DFT results

According to MS0, chalcopyrite CuInS2 (I-42d) has a calculated band gap of 0.33 eV. Experimentally, CuInS2 (I-42d) has a band gap of 1.55 eV (bulk).
According to HISS, Ba₃Ca₅Cd₂ (P1, #1) has a calculated band gap of 0.00 eV.
At the vdW-DF3-opt2 level, Ga₂AlPSb₂ (P3m1, #156) ((101̄0) in-plane biaxial strain of -2%) shows a calculated band gap of 0.00 eV.
According to CAM-B3LYP, HfZrS₄ (P2/m, #10) (uniaxially strained by -2% along [010]) has a calculated band gap of 4.25 eV.
At the HSE06 level, TiSiO₄ (I4̄, #82) ((001) in-plane biaxial strain of +3%) shows a calculated band gap of 5.65 eV.
At the PBEsol level, BeAg₂TiSe₄ (I4̄2m, #121) (in the BeAg₂TiS₄ lattice) shows a calculated band gap of 0.66 eV.
According to r2SCAN+rVV10, LaGaIn₂O₆ (R3̄, #148) has a calculated band gap of 3.05 eV.
According to r2SCAN, V₆AlZn (Amm2, #38) (in the V₆AlSn lattice) has a calculated band gap of 0.00 eV.
At the HISS level, InAl₃Sb₄ (Pmm2, #25) shows a calculated band gap of 1.82 eV.
At the HSE12s level, Y₆Sb₃AsSe₂ (C2, #5) shows a calculated band gap of 0.00 eV.
At the HSE06 level, NaYOsH₆ (F4̄3m, #216) (12 GPa) shows a calculated band gap of 4.32 eV.
At the HSE06 level, La₂BCl (R3̄m, #166) shows a calculated band gap of 0.00 eV.